GGA-PBE run on orthorhombic LiMnAsO4 (No. 62) (remark: not the ground state) finished: volume = 12.0 Å³ per atom